{"compound": "BiCr2SbO8", "space_group": "Cmmm", "method": "r2SCAN + spin-orbit coupling", "orbital moment of Cr with magnetisation in the [0.46 1 0] direction [μ_B]": -0.028}
{"compound": "BaFeIrP2", "space_group": "#119", "method": "r2SCAN + spin-orbit coupling", "iron orbital moment m_orb for S ∥ c [μ_B]": -0.029, "iridium orbital moment m_orb for S ∥ c [μ_B]": 0.007, "orbital magnetic moment of iron with spins along [110] [μ_B]": 0.082, "orbital magnetic moment of iridium with spins along [110] [μ_B]": 0.014}
{"compound": "MnPt6Cu", "space_group": "P4/mmm", "method": "r2SCAN + spin-orbit coupling", "manganese orbital moment m_orb for S ∥ c [μ_B]": 0.028, "manganese orbital moment m_orb for S ∥ a [μ_B]": 0.030}
{"compound": "V4FePt5", "space_group": "P4/mmm", "method": "r2SCAN + spin-orbit coupling", "iron orbital moment m_orb for S ∥ c [μ_B]": 0.067}
{"compound": "LiRuF6", "space_group": "R-3", "method": "r2SCAN + spin-orbit coupling", "orbital moment of Ru with magnetisation in the [0.01 0.13 1] direction [μ_B]": -0.030, "orbital moment of F with magnetisation in the [0.01 0.13 1] direction [μ_B]": 0.004, "orbital moment of Ru with magnetisation in the [0.37 1 −0.01] direction [μ_B]": -0.030, "orbital moment of F with magnetisation in the [0.37 1 −0.01] direction [μ_B]": 0.004}
{"compound": "CoRh", "space_group": "#51", "method": "r2SCAN + spin-orbit coupling", "rhodium orbital moment m_orb for S ∥ a [μ_B]": 0.060, "cobalt orbital moment m_orb for S ∥ c [μ_B]": 0.098, "rhodium orbital moment m_orb for S ∥ c [μ_B]": 0.057}
{"compound": "Hf3Fe2Zn", "space_group": "#123", "method": "r2SCAN + spin-orbit coupling", "iron orbital moment m_orb for S ∥ a [μ_B]": 0.020}
{"compound": "W3MnIr4", "space_group": "#139", "method": "r2SCAN + spin-orbit coupling", "orbital magnetic moment of manganese with spins along [110] [μ_B]": 0.040}
{"compound": "VCr3Ir12", "space_group": "P4/mmm", "method": "r2SCAN + spin-orbit coupling", "vanadium orbital moment m_orb for S ∥ c [μ_B]": -0.019, "orbital magnetic moment of vanadium with spins along [110] [μ_B]": -0.019}
{"compound": "Li3MnFeO6", "space_group": "#5", "method": "r2SCAN + spin-orbit coupling", "orbital moment of Mn with magnetisation in the [0.20 0 1] direction [μ_B]": -0.014, "orbital moment of Fe with magnetisation in the [0.20 0 1] direction [μ_B]": 0.007, "orbital moment of Mn with magnetisation in the [1 0 0.12] direction [μ_B]": -0.013, "orbital moment of Fe with magnetisation in the [1 0 0.12] direction [μ_B]": 0.006}
{"compound": "Cr2MnIrN", "space_group": "#25", "method": "r2SCAN + spin-orbit coupling", "manganese orbital moment m_orb for S ∥ c [μ_B]": 0.013, "manganese orbital moment m_orb for S ∥ a [μ_B]": 0.020}
{"compound": "Cu2CrTe4", "space_group": "I-42m", "method": "r2SCAN + spin-orbit coupling", "tellurium orbital moment m_orb for S ∥ c [μ_B]": 0.025, "copper orbital moment m_orb for S ∥ a [μ_B]": 0.002, "tellurium orbital moment m_orb for S ∥ a [μ_B]": 0.023}